Computed values

At the harmonic transition-state theory on r²SCAN+rVV10//rev-vdW-DF2 level, the reaction RuO(cod)* → RuO* + cod* on Ru(0001) (cod: 1,5-cyclooctadiene) (remark: the same calculation in rev-vdW-DF2 missed its lab check on barriers; the saddle has no imaginary mode on a rigid slab; DFT didn't follow the whole path) shows a log10 of the forward rate coefficient in s⁻¹ at 200 °C of -2.2, a log10 of the forward rate coefficient in s⁻¹ at 300 °C of 0.2, a log10 of the forward rate coefficient in s⁻¹ at 400 °C of 1.9 and a 300 °C reverse rate constant per site at unit coverages, log10(k/s⁻¹) of 0.7.